compound	space group	system	method	result
YNi2GeAs	#42	-	LDA	density of states within about 0.4 eV of the Fermi level 0.520 states/eV per atom
NbMo2In9	#69	-	TASK	density of states within about 0.4 eV of the Fermi level 0.229 states/eV per atom; spin polarisation near the Fermi level 21.70 %; largest spin moment on one atom 1.369 μB
SrCu3Ag2	#44	-	WC	density of states within about 0.4 eV of the Fermi level 0.417 states/eV per atom; highest zone-centre vibration of the computed cell 279.8 cm⁻¹; energy of mixing from SrAg5 and SrCu5 in the F-43m structure 79.28 meV/atom
Ti3Se2	I4/mmm	-	rSCAN	density of states within about 0.4 eV of the Fermi level 0.533 states/eV per atom
Ta2PdRu5Si4	I4/mmm	-	r²SCAN	density of states within about 0.4 eV of the Fermi level 0.415 states/eV per atom; highest zone-centre vibration of the computed cell 402.8 cm⁻¹
Al2PN	#123	-	HSE06	density of states within about 0.4 eV of the Fermi level 0.112 states/eV per atom; highest zone-centre vibration of the computed cell 560.9 cm⁻¹
Ca2MgY3Te3Se3	Cm	-	GGA-PBEsol	density of states within about 0.4 eV of the Fermi level 0.421 states/eV per atom; shear modulus (Hill average) 32.86 GPa; Young's modulus (Hill average) 83.04 GPa; highest zone-centre vibration of the computed cell 207.3 cm⁻¹; energy of mixing from CaYTeSe and MgYTeSe in the R3m structure 8.410 meV/atom; Poisson's ratio (Hill average) 0.264
In2Ga4N4SbAs	#5	-	HSE06	density of states within about 0.4 eV of the Fermi level 0.144 states/eV per atom
MgHf2In3	#123	-	r²SCAN	density of states within about 0.4 eV of the Fermi level 0.461 states/eV per atom
Rh6Cu3SnSi2	#71	-	r²SCAN	density of states within about 0.4 eV of the Fermi level 0.440 states/eV per atom; highest zone-centre vibration of the computed cell 287.5 cm⁻¹; energy of mixing from Rh2CuSi and Rh2CuSn in the Fm-3m structure 10.88 meV/atom
CuPb2As3	#9	(010) in-plane biaxial strain of -1.5%	r2SCAN+SOC	density of states within about 0.4 eV of the Fermi level 0.209 states/eV per atom
Ti3NbPt2	#123	-	optB88-vdW	density of states within about 0.4 eV of the Fermi level 1.208 states/eV per atom